DFT results

nonpolar Pbcn phase of HfO2 with 6.25% cation-site Y and 3.12% anion-site H substitution, 0 GPa, Hf30Y2O62H2 quasirandom supercell, single configuration by r2SCAN+rVV10 => effective coordination number of H 2.9, mean bond length of H 2.124 Å